Calculated properties

Formula; Space group; System; Functional; Result
tetragonal VCrNi8; P4/m; +1.2% isotropic strain within the (001) plane; r²SCAN; "lattice parameter a 5.620 Å; unit-cell parameter c 3.395 Å; density 8.867 g/cc; avg. NN distance rNN 2.447 Å; d_min(Cr–first shell) 2.440 Å; distance from Cr to its farthest first-shell neighbor 2.508 Å"
monoclinic Be2Zn4S2TeSe3; C2; -; PBEsol; total (electronic + ionic) dielectric constant 9.8